{"compound": "AsAu2S4Sb", "space_group": "#1", "method": "r²SCAN", "longest S bond length in the first coordination shell [Å]": 2.761}
{"compound": "S2Se2TeTi", "space_group": "#2", "system": "ε_biax = +1.2% in the (100) plane", "method": "r²SCAN+D3(BJ)", "longest S bond length in the first coordination shell [Å]": 2.642, "strain perpendicular to the (100) plane [%]": -0.454}
{"compound": "RhGaS", "space_group": "Pmn21", "system": "-1% uniaxial strain along [010]", "method": "HSE06", "longest S bond length in the first coordination shell [Å]": 2.494, "average lateral strain [%]": 0.350}
{"compound": "Pb3S2Se4Sn3", "space_group": "#5", "system": "ε_biax = +1% in the (010) plane", "method": "r²SCAN", "longest S bond length in the first coordination shell [Å]": 3.243, "strain perpendicular to the (010) plane [%]": -0.856}